First-principles data

AlTiW (space group #63) by PET-OMat-S (machine-learned potential) -> formation energy -0.15 eV per atom
HfZn3 (space group Pm-3m) by PET-OMat-S (machine-learned potential) -> formation energy -0.19 eV per atom
AuCa2P (space group #225) by SOGGA11 -> formation energy -0.89 eV per atom
As2BaIr (space group #166) by optB88-vdW -> formation energy -0.71 eV per atom